## CaCuO₂ (001) (Cmcm), 5.7 Å film
DFT-HSE06 results
N(E) within ~0.2 eV of E_F: 0.590 states/eV per atom

## Pd₅Ni₇ (100) (C2/m), 5.8 Å film
DFT-r2SCAN results
N(E) within ~0.2 eV of E_F: 0.852 states/eV per atom
near-E_F spin polarization: -69.28 %
maximum local spin moment: 1.178 μB

## α-NbPt₃ (100), 4.6 Å film
r2SCAN+SOC results
N(E) within ~0.2 eV of E_F: 0.804 states/eV per atom

## Co3PtCu3 (R3m), (11-20) surface, 5.1 Å film
DFT-PBEsol results
N(E) within ~0.2 eV of E_F: 0.988 states/eV per atom
maximum local spin moment: 1.945 μB

## Fe₃Co₂Pt (101̄0) (P3̄m1), 3.5 Å film
DFT-PBEsol results
N(E) within ~0.2 eV of E_F: 0.839 states/eV per atom
near-E_F spin polarization: -53.03 %

## CaMgAgGa (110) (F4̄3m), 4.9 Å film
r2SCAN+SOC results
N(E) within ~0.2 eV of E_F: 0.422 states/eV per atom

## Mo₂SiGe₃ (Cm)
HSE12 results
N(E) within ~0.2 eV of E_F: 0.050 states/eV per atom

## PtGe2 (Fm-3m), (311) surface, 9.0 Å film
DFT-r2SCAN results
N(E) within ~0.2 eV of E_F: 0.374 states/eV per atom